Calculated properties

With rVV10, we obtain for titanium molybdenum telluride (TiMoTe4) in P-6m2 an electronic DOS in a window of about ±0.4 eV centered on the Fermi energy of 0.428 states/eV per atom. Calculations on the Lu-La compound LuLa in P-6m2 with PET-OMat-S (machine-learned potential) yield a wavenumber of the lowest-lying optical phonon at the Brillouin zone centre (negative if imaginary) of 58.20 cm⁻¹. Calculations on an ultrathin sheet of MoSeTe in P3m1 (4 ML) with PW91 (remark: doubtful) yield an electron work function of 4.09 eV. Calculations on a Bi substitutional on W in 2H-WSe2 (1/8 substitution) with PBE+D3(BJ) yield a unit-cell parameter a of 3.379 Å, a c of 12.64 Å, a mean dopant-site bond length (CN = 6) of 2.754 Å and a relative change in volume per atom of 5.099 %. Calculations on tantalum niobium carbide (Ta2NbC3) in C2/m with GGA-PBE (remark: doubtful: it includes the strain energy of another functional's geometry) yield a formation energy of -0.67 eV/atom. With GGA-PBEsol, we obtain for the (001) surface of rock-salt PbTe in Fm-3m (9.6 Å film) a nearest-neighbor distance averaged over all atoms of 3.133 Å, a geometric slab thickness excluding atomic radii of 6.375 Å and a minimum atomic pair distance r_min of 3.080 Å. Calculations on an I substitutional on Se in Sn2S3Se in P3m1 (1/4 substitution) with PBE+D3(BJ) yield a unit-cell parameter a of 3.729 Å, a c of 11.94 Å, a mean dopant-site bond length (CN = 3) of 3.025 Å and a relative change in volume per atom of 2.828 %. With GGA-PBEsol, we obtain for the (010) face of tantalum oxide (Ta2O5) in Pmmn (film 6.6 angstroms in thickness) (remark: doubtful: it includes the strain energy of another functional's geometry) a γ_surf of 0.89 J/m^2. Calculations on LaBiOSe2 in P4/nmm with HSE06@PBE yield a computed Eg (direct) of 0.933 eV. Calculations on the (110) face of Ti-W-Rh compound TiWRh2 in P4/mmm (film 3.9 angstroms in thickness) with GGA-PBEsol yield an electron work function of 4.40 eV. Calculations on the (110) surface of HfZrC2 in P4/mmm (4.6 Å film) with PET-OMat-S (machine-learned potential) yield a γ_surf of 1.69 J/m^2. Calculations on an As substitutional on Si in WGeSi in I4mm (1/9 substitution) with GGA-PBEsol yield an electronic DOS in a window of about ±0.4 eV centered on the Fermi energy of 0.219 states/eV per atom.